{"compound": "Pd₅InSe", "space_group": "P4/mmm, No. 123", "system": "Se-site S, 1 out of 4", "method": "HSEsol", "electronic DOS in a window of about ±0.4 eV centered on the Fermi energy [states/eV per atom]": 0.319}
{"compound": "AuAl", "space_group": "Pnma", "system": "Ga substituting for Au, 25% Ga", "method": "HSE06", "remark": "doubtful: the cells may differ in a second way, such as a distortion that only some of them made, so their differences needn't come from the stated change", "electronic DOS in a window of about ±0.4 eV centered on the Fermi energy [states/eV per atom]": 0.222}
{"compound": "Y₃NiGa₃Sn₂", "space_group": "P31m, No. 157", "system": "neutral Y antisite on the Ga site, simulation box of 27 atoms", "method": "r2SCAN+SOC", "electronic DOS in a window of about ±0.4 eV centered on the Fermi energy [states/eV per atom]": 0.462}
{"compound": "L12 VPd₃", "method": "LDA", "electronic DOS in a window of about ±0.4 eV centered on the Fermi energy [states/eV per atom]": 1.031, "degree of spin polarisation around EF [%]": 68.67, "largest atomic spin magnetic moment [μ_B]": 1.141}
{"compound": "Ba3Hf2InO9", "space_group": "P-3m1", "system": "Sr substituting for Ba (site 1 of 2), 1 in 6", "method": "HSE06", "electronic DOS in a window of about ±0.4 eV centered on the Fermi energy [states/eV per atom]": 0.629}
{"compound": "Ni₄Si", "space_group": "I4/m, No. 87", "system": "Ni-site Zn, Zn doping level: 25%", "method": "LAK", "electronic DOS in a window of about ±0.4 eV centered on the Fermi energy [states/eV per atom]": 0.524}
{"compound": "RhPt₅In₂", "space_group": "Pbam, No. 55", "system": "neutral Pt monovacancy (site 3 of 3), simulation box of 32 atoms", "method": "HISS", "electronic DOS in a window of about ±0.4 eV centered on the Fermi energy [states/eV per atom]": 0.524}
{"compound": "Pt8Te3Se5", "space_group": "Cm", "method": "SG4", "electronic DOS in a window of about ±0.4 eV centered on the Fermi energy [states/eV per atom]": 0.466}
{"compound": "Co₃PtAl₄", "space_group": "R3, No. 146", "method": "r2SCAN", "electronic DOS in a window of about ±0.4 eV centered on the Fermi energy [states/eV per atom]": 0.595, "degree of spin polarisation around EF [%]": -34.28, "VRH shear modulus G [GPa]": 86.40, "VRH Young's modulus [GPa]": 220.9, "largest atomic spin magnetic moment [μ_B]": 0.977, "E_mix (ref. PtAl and CoAl, both P213) [meV per atom]": -19.92}
{"compound": "Sr3Mn2O7", "space_group": "I4/mmm", "system": "neutral O vacancy (site 2 of 3), 48-atom cell", "method": "PBEsol", "remark": "not the ground state; doubtful: the moment doesn't fit the electron count, so bands are partly filled on this k-mesh", "electronic DOS in a window of about ±0.4 eV centered on the Fermi energy [states/eV per atom]": 0.121, "degree of spin polarisation around EF [%]": 61.76, "M_tot per cell [μ_B]": 25.85, "largest atomic spin magnetic moment [μ_B]": 2.736}
{"compound": "Nb₆PtGe", "space_group": "Pm-3, No. 200", "system": "neutral Nb antisite on the Pt site, simulation box of 32 atoms", "method": "HSE06", "electronic DOS in a window of about ±0.4 eV centered on the Fermi energy [states/eV per atom]": 0.868}
{"compound": "ordered CaRh₂In₀.₅Ga₁.₅", "space_group": "C222, No. 21", "method": "PBEsol", "electronic DOS in a window of about ±0.4 eV centered on the Fermi energy [states/eV per atom]": 0.410}
{"compound": "La3Pt2Si4", "space_group": "C2/m", "system": "neutral La vacancy (site 2 of 2), 27-atom cell", "method": "r2SCAN+SOC", "electronic DOS in a window of about ±0.4 eV centered on the Fermi energy [states/eV per atom]": 0.546}
{"compound": "MgSn₄Se₅", "space_group": "C2/m, No. 12", "system": "Se-site I (site 2 of 3), 1 out of 15", "method": "HSE06", "electronic DOS in a window of about ±0.4 eV centered on the Fermi energy [states/eV per atom]": 0.133}
{"compound": "ordered CaAl₁.₅Ga₂.₅", "space_group": "C222, No. 21", "method": "HSE06", "electronic DOS in a window of about ±0.4 eV centered on the Fermi energy [states/eV per atom]": 0.234}
{"compound": "TaW₆Mo", "space_group": "Cmmm, No. 65", "system": "Mo-site Pb, 1 out of 4", "method": "r2SCAN", "electronic DOS in a window of about ±0.4 eV centered on the Fermi energy [states/eV per atom]": 0.426}